Simulation summary

monoclinic ZrO2, N_i center, spin-polarized, total moment 0 μB at charge state +5 and 1 μB at charge state +4, not the lowest-energy structure but a metastable one at charge state +5 by HISS (remark: a lower electronic state was found; one charge is never the lowest (negative U); an unsure charge correction; the host also self-traps holes; such barriers missed their lab check, and real ones can be far lower) → classical barrier for hole capture at charge state +4 (configuration-coordinate diagram) 0.18 eV, Marcus barrier for valence-band hole capture by the +4 charge state 0.15 eV
amorphous oxide of In and Ga in the atomic ratio 1:5, O atom (bonded to 3 Ga; 2.68 Å from the defect) at an O vacancy (charge +2; the missing O was bonded to 3 Ga; nearest metals Ga at 1.8 Å, Ga at 1.9 Å, Ga at 3.3 Å, Ga at 3.5 Å and Ga at 3.6 Å) by HSE06 on r²SCAN geometries (remark: such values missed their lab check; a learned potential made the glass; includes a lasting rearrangement of the glass) → ¹⁷O quadrupole coupling C_Q (eQV_zz/h) 6.37 MHz
the reaction Co(iPr-dad)2* → Co(CH3CH(CH3)NCHCNCH(CH3)CH3)(iPr-dad)* + H* on Co/Si-terminated CoSi(100) precovered with 1.9 N(CH3)2 per nm², 1.56 nm² cell, iPr-dad: 1,4-diisopropyl-1,4-diazabutadiene by r²SCAN+rVV10//rev-vdW-DF2 (remark: the same calculation in rev-vdW-DF2 missed its lab check on clean surfaces' barriers; the energy of spin polarization is rev-vdW-DF2's; the slab's lower magnetic state isn't used) → intrinsic activation energy of the surface step, from the adsorbed reactant 0.80 eV, ΔE_TS relative to the clean surface (gas-phase reference for both) 0.52 eV
NO_ads → N_ads + O_ads on the (100) surface of rhodium by r²SCAN+rVV10//rev-vdW-DF2 (remark: not checked against measurements) → ΔE_rxn (species adsorbed separately) -1.17 eV
aqueous-phase reaction H2O2 + Si(OH)3(OP(O)(OH)2) → H3PO4 + Si(OH)3(OOH), 1 mol dm⁻³ in pure water, undissociated forms, no explicit solvent by ωB97M-V/SMD//B3LYP-D4 (remark: checked against only a few measurements) → ΔG_rxn at 25 °C 16.4 kJ mol⁻¹, electronic reaction energy ΔE 26.0 kJ mol⁻¹
cleavage of Si-C in SiF3-CH2F(aq) under acid hydrolysis by H3O⁺, cluster model of an as-deposited or plasma-exposed low-k dielectric film, microsolvated by 3 extra waters, 1 mol/L etchant, associative route by LC-ωPBE-D3(BJ)/SMD//B3LYP-D4 (remark: this method missed its lab check; probably too high, as the hydronium must stay beside the bond) → Gibbs free energy barrier at 25 °C (largest rise from the reactants or any preceding minimum) 169.4 kJ mol⁻¹, log10 of the reaction rate per bond in 1/s from the Eyring equation at 25 °C with 1 M etchant -16.9
Nb2N in P-31m, Rh_Nb center by DFT-r2SCAN (remark: not checked against measurements) → solution energy of Rh relative to bulk Rh and bulk Nb 2.16 eV
SiH3SiHSiH3 adsorbed on Ru/Si-terminated CsCl-type RuSi(110) precovered with 3.1 PF3 per nm², slab cell with a surface area of 0.97 nm² by RPBE//rev-vdW-DF2 (remark: the same calculation in rev-vdW-DF2 missed its lab check on clean surfaces; an adsorbate has partly split; an adsorbed state may be short-lived) → reaction energy of formation from gaseous SiH4 and gaseous H2 -0.12 eV
bare hexagonal La2O3(0001), ordered monolayer of C6H6O (R-OH → RO* + H*, R = phenyl, H* on a surface anion), 3.74 molecules per nm², 2 per cell by BEEF-vdW on rev-vdW-DF2 geometries (remark: not checked against measurements; includes a rearrangement of the surface) → reaction energy per molecule relative to the uncoated surface and gas-phase molecules (negative = favorable) -1.44 eV
polar orthorhombic (Pca21) Hf0.25Zr0.75O2 with Ge on 3.12% of the cation sites, stress-free, one quasi-random Zr24Hf7GeO64 cell, uniform polarization reversal through the tetragonal structure by DFT (LDA) (remark: the same calculation in r2SCAN+rVV10 missed its lab check; real films switch at far lower fields) → intrinsic coercive field from the maximum slope of the switching path, forward 10.4 MV/cm, backward intrinsic coercive field (maximum-slope estimate from the switching path) 9.7 MV/cm
reaction Al(MeCp)Cl2* → AlCl2* + (MeCp)* on Al-terminated D023-ZrAl3(110) by RPBE//rev-vdW-DF2 → intrinsic activation energy of the surface step, from the adsorbed reactant 0.42 eV, transition-state energy relative to the gas-phase reactant -0.59 eV
H-terminated Si(100)-(2×1) (one H per dimer atom), etch step (*Si)2(*SiH)SiH + F2(g) → (*Si)(*SiH)SiHF + *SiF (F2 breaking the Si-Si back bond; biaxially strained by -2%), A_cell = 1.14 nm² by r²SCAN+rVV10 (remark: its k-points omit Γ, so the gap may be too wide) → HOMO level of the slab before the etch step (E_vac = 0) -5.05 eV, pre-reaction lowest unoccupied energy level of the slab with respect to vacuum -3.39 eV, vacuum-referenced energy of the slab's highest occupied state after reaction and desorption of any volatile product -5.36 eV, E_LUMO of the reacted slab (E_vac = 0, any gas product removed) -3.69 eV
interstitial H in amorphous Al-Sn-Zn oxide (Al:Sn:Zn = 1:2:4), mean over sites by HISS + transition-state theory with r²SCAN prefactors (remark: a learned potential made the glass; not checked against measurements) → log10 proton-transfer rate constant (s⁻¹) at 100 °C, O–H···O → O···H–O, lowest-barrier hop, q = +1 4.9, log10 proton-transfer rate constant (s⁻¹) at 250 °C, O–H···O → O···H–O, lowest-barrier hop, q = +1 7.2, log10 proton-transfer rate constant (s⁻¹) at 400 °C, O–H···O → O···H–O, lowest-barrier hop, q = +1 8.4
pre-reaction complex of the gas-phase protolysis RuF5 + CH3CH(CH3)OH → Ru(CH3CH(CH3)O)F4 + HF, quartet spin state by PBE0-D3(BJ)//ωB97X-D3(BJ) (remark: not checked against measurements) → H_rel (298 K, separated reactants as zero) -166.1 kJ mol⁻¹
B migration along the hcp Ru (10-11)[1-210] symmetric tilt GB by DFT-r2SCAN (remark: this method missed its lab check) → [1-210] diffusion activation energy, migration plus any defect formation 1.13 eV, [10-1-2] diffusion activation energy, migration plus any defect formation 2.10 eV, activation energy in the easiest direction minus the bulk value -0.62 eV, activation energy in the easiest direction minus the bulk value, plus the segregation energy -1.14 eV
reaction [WO2(C2HO4)(C2H2O4)(OH)(H2O)] + C2H2O4 ⇌ [WO2(C2HO4)2(C2H2O4)(H2O)] + H2O in aqueous solution, ligand, in any protonation state: oxalate by r²SCAN-D4/SMD//B3LYP-D4 with 12 explicit outer waters (remark: not checked against measurements, and ωB97M-V/SMD's mean absolute error on binding constants is 2.5 log units; a species may have a lower form) → common logarithm of the reaction equilibrium constant at 25 °C -3.3